First-principles data

the gas-phase dissociative electron attachment e⁻ + tBuOH → OtBu + H⁻, parent molecule: tert-butanol
functional: r²SCAN-D4//ωB97X-D3(BJ)
remark: not checked against measurements
0 K thermochemical threshold energy: 3.57 eV

(111)-oriented CoSi₂ with a bare surface ending in the atomic planes Si, Co, Si, Cl atom (bonded to Zr; one of 2 alike) of intact adsorbed ZrCl4, surface concentration Γ = 0.91 nm⁻²
functional: RPBE ΔSCF on r²SCAN+rVV10 geometries
remark: not checked against measurements; at best metastable, as a reacted form is lower
ΔBE(Cl 2p3/2) vs. Cl bonded to Zr in ZrCl₄(g) (adsorbate-free surface work function Φ added): -2.70 eV

an isolated pair of neutral Ca and Sr atoms, lowest electronic state found, head-on collision, by centre-of-mass energy
functional: scalar-relativistic PBE0
remark: not checked against measurements
closest-approach distance at 1000 eV: 0.555 angstrom
closest-approach distance at 3000 eV: 0.3816 angstrom

(2×1)-reconstructed Si(100) surface with each dimer atom capped by one H, C atom (in C3H8N; bonded to 3 H and C) of the adsorbed product of the step Si-H* + Hf(NEtMe)4 → Si-NEtMe* + HfH(NEtMe)3, surface concentration Γ = 0.85 nm⁻²
functional: HSE06 ΔSCF on r²SCAN+rVV10 geometries
remark: not checked against measurements; the product may have lower forms
C 1s binding energy shift relative to C bonded to 3 H and one C in gas-phase Hf(NEtMe)4: -0.64 eV

HfO₂(1̄11) (monoclinic, hydroxylated, 2.3 terminal OH nm⁻² + 2.3 bridging OH nm⁻²), surface Hf atom (bonded to 7 O; 1.9 Å below the surface's top heavy atom; one of 3 alike)
functional: PBEsol ΔSCF on r²SCAN+rVV10 geometries
remark: its lab check passed, but had no case like this; less sure for a transition metal in a compound
XPS chemical shift of Hf 4f7/2 from the substrate component: -0.05 eV

cubic BN, W substitutional on B, uncharged, spin magnetic moment 1 μB
functional: PBEsol (partly with r²SCAN force constants) + T-matrix and Boltzmann transport
remark: the same calculation in r2SCAN missed its lab check; leaves out scattering by the defect's spin or reorientation; from a small supercell, whose images affect the defect strongly; the force constants are rough; sensitive to a small gap between the defect's levels
lattice thermal conductivity (LTC) with 1 × 10^17 defects/cm^3 at T = 300 K: 863 W/m-K
phonon thermal conductivity at 300 K and a defect density of 1 × 10¹⁸ cm⁻³: 827 W/m-K
κ_lat(300 K) at a defect concentration of 1×10¹⁹ cm⁻³: 644 W/m-K
lattice thermal conductivity κL (300 K, 1e20 defects/cm³): 264 W/m-K
phononic thermal conductivity at 300 K with 1 × 10²¹ defects per cubic centimetre: 54.2 W/m-K

D019 WIr₃, crystal structure from r2SCAN
functional: DFT-HSE06
(ρ₀λ)_a, constant mean free path: 12.3 ×10⁻¹⁶ Ω m²
ρλ along the c axis at constant λ: 8.85 ×10⁻¹⁶ Ω m²
resistivity scaling figure of merit ρλ (constant-λ approximation, from orientation-averaged σ): 10.9 ×10⁻¹⁶ Ω m²

reaction Ir(Me-amd)(CO)2* → Ir(Me-amd)(CO)* + CO* on Ir(111), Me-amd: N,N'-dimethylacetamidinate
functional: harmonic transition-state theory on rev-vdW-DF2
remark: this method missed its lab check on barriers
log10 of the forward rate coefficient in s⁻¹ at 200 °C: 8.9
log10 of the forward rate coefficient in s⁻¹ at 300 °C: 9.0
log10 of the forward rate coefficient in s⁻¹ at 400 °C: 9.0
log10 of the backward rate constant in site⁻¹ s⁻¹ at 300 °C and unit coverages: 8.0
log₁₀ of the surface reaction probability per collision from the gas phase at 300 °C: 0.0